Calculated properties

mercury lead magnesium selenide HgPbMg2Se4 [No. 156], (1,1) superlattice; r2SCAN meta-GGA; electron effective mass m*: 0.16 m0
BiSbTe3, sheet, two layers, parallel, Te over Te; PBEsol+D3(BJ); computed minimum vertical band gap: 0.851 eV